At the TASK level, O_i near the SiO₂/Si-strained Si₀.₇₅Ge₀.₂₅(001) interface (1.8 Å into the Si0.75Ge0.25 from interface 1, bonded to 2 Si at charge 0, bonded to 2 Si at charge -2) (remark: one site in one model; one charge is only metastable; its rebonding leaves an atom further out short of a bond; the defect moves or rebonds away from this site; its depth differs with its charge; the same calculation in HSE06 missed its lab check) shows an Et − Ev (0/-1), Si₀.₇₅Ge₀.₂₅ of 3.56 eV. At the HSE06 level, In on Si's site near the interface of pseudomorphic Si0.75Ge0.25 on Si(001) (3.4 Å into the Si0.75Ge0.25 from interface 1) (remark: one site in one model; one charge is only metastable; this method missed its lab check) shows an Et − Ev (0/-1), Si₀.₇₅Ge₀.₂₅ of -0.04 eV.